First-principles data

crystal & space group & case & experiment & theory & remark & result \\
\hline
Al$_2$Ga$_3$InN$_6$ & P$\bar{4}$m2 & - & - & SevenNet-l3i5 (machine-learned potential) & - & elastic stiffness c44 120.6 GPa \\
Mo$_2$Zr & I4$_1$/amd & Ti dopant on a Zr site, 1-in-8 doping, with -0.8% equibiaxial strain parallel to (001) & - & r2SCAN & - & DOS near E$_F$ (about ±0.4 eV) 0.586 states/eV per atom \\
NiAs2 & C2/c & (001) surface, 5.2 Å film & - & PBE & doubtful: it includes the strain energy of another functional's geometry & surface energy σ 0.92 J m⁻² \\
Al$_2$As$_3$In$_2$Sb & Pmm2 & - & - & PBEsol & - & electron band mass 0.04 m0 \\
BaSrH3NO6 & P-6 & - & - & r2SCAN & - & ΔE$_f$ -1.69 eV atom⁻¹ \\
Bi$_5$SbSeTe$_5$ & P3m1 & - & - & PBE+D3 & - & calculated HOMO-LUMO gap 0.046 eV \\
Cl$_3$K$_2$Na (11$\bar{2}$0) surface & P$\bar{3}$m1 & film thickness 4.3 Å & - & HSE06@PBE & - & electron affinity 1.39 eV \\
MoSeTe$_3$Ti & P3m1 & Cl dopant on a Te site (site 1 of 3), 16.7% Cl-doped & - & rev-vdW-DF2 & - & a-axis length 3.534 Å; unit-cell edge length c 13.44 Å; average distance from the impurity site to the 3 nearest atoms 2.588 Å; relative change in volume per atom -2.603 % \\
TiNbO4 & I-4m2 & (100) surface, 3.9 Å film & - & PBE & - & surface energy σ 0.48 J m⁻² \\
MgO$_4$Zn$_3$ & P3m1 & neutral Zn monovacancy (site 1 of 3), 32-atom simulation cell & - & PBE & doubtful: the moment doesn't fit the electron count, so bands are partly filled on this k-mesh & total spin magnetic moment of the cell 1.763 μ_B; largest on-site spin moment 0.330 μ_B \\
WP2 & C2/m & (100) surface, 14.9 Å film & - & PBE & - & DOS near E$_F$ (about ±0.2 eV) 0.444 states/eV per atom \\
LiMg6MnO8 & P4/mmm & neutral O vacancy (next to 4 Mg and 2 Mn), 32-atom cell & - & revPBE & - & DOS near E$_F$ (about ±0.4 eV) 0.038 states/eV per atom; spin polarisation near the Fermi level 38.54 %; total spin magnetic moment of the cell 8 μ_B; largest on-site spin moment 3.742 μ_B \\
ZnScGaO4 & R3m & neutral Zn vacancy, 28-atom cell & - & PBEsol & - & mean outward NN displacement Δr around the defect 0.166 Å; maximum change in position of a host atom 0.191 Å \\
GeNi$_2$Si (1 0 0) surface & Pmn2$_1$ & film thickness 5.1 Å & - & PET-OMat-S (machine-learned potential) & - & surface energy σ 1.48 J m⁻² \\
In5AlAs6 & P1 & neutral In vacancy (site 2 of 5), 36-atom cell, from the pure elements & - & PBEsol & - & E$_{form}$ 3.27 eV \\
MoSe$_2$ & - & vanadium dopant on a Mo site in a sheet, 14.3% V-doped & - & SCAN & - & calculated maximum bandgap in the neighbourhood of the Fermi energy 0.994 eV; calculated HOMO-LUMO gap 0.191 eV \\
Cr$_2$N$_6$NbTa$_3$ & P3 & - & - & PBEsol & - & magnetic moment 0.18 μB per atom \\
HfPt$_3$Se$_4$Te$_4$ & P3m1 & two-dimensional (2D) nanosheet, 1-layer & - & LDA & doubtful: it includes the strain energy of another functional's geometry & ΔE$_f$ -0.39 eV atom⁻¹ \\
Sn (1 0 0) surface & Imma & film thickness 14.4 Å & Sn (I41/amd): mean surface energy 0.68 J/m² (solid at melting point) & PBE & - & surface energy σ 0.37 J m⁻² \\
GeSi3C3Sn & P3m1 & neutral Cu interstitial, 32-atom cell, from the pure elements & - & LAK & doubtful: it includes the strain energy of another functional's geometry & E$_{form}$ 2.12 eV \\
Al$_3$Hf & C2/m & - & - & PBE & - & DOS near E$_F$ (about ±0.4 eV) 0.273 states/eV per atom \\
Ir$_3$Li (1 0 0) surface & Imm2 & film thickness 4.0 Å & - & PBEsol & - & calculated bandgap energy 0.00 eV \\
Ge$_3$Si & P$\bar{4}$m2 & - & - & GFN1-xTB (tight binding) & - & V/N 23.7 Å³ per atom \\
SSeTi & - & two-dimensional (2D) nanosheet & - & optB86b-vdW & doubtful & vacuum work function 5.59 eV \\